With mBJ, we obtain for ZrSn2O6 in P-31m (on the lattice of ZrGe2O6) a calculated band gap of 6.1 eV. With PBEsol+DMFT, we obtain for Ti2VMoN2 in #44 a calculated band gap of 0.0 eV. Calculations on ZrNb2WP4 in Pmm2 with HSE06 yield a calculated band gap of 0.0 eV. Calculations on NaLi3Be2S4 in #8 with HSE06 yield a calculated band gap of 5.1 eV.